First-principles data

Within r²SCAN, monoclinic PbSnBaO<sub>3</sub> (No. 9) is found to have an average distance d<sub>avg</sub> from Sn to the 3 nearest atoms of 2.062 angstrom and an average distance d<sub>avg</sub> from Pb to the 3 nearest atoms of 2.239 angstrom.